- SiMe2(NMe2)2 adsorbed on hydroxylated bixbyite In2O3(111), with 3.4 bridging OH per nm², coverage 0.56 per nm², intact: r²SCAN+rVV10 shortest hydrogen bond donated by surface O-H groups, H···N distance 1.75 Å, largest Si-N bond length change, adsorbed minus free molecule 0.042 Å, largest C-N bond length change, adsorbed minus free molecule 0.025 Å, largest Si-C bond length change, adsorbed minus free molecule -0.018 Å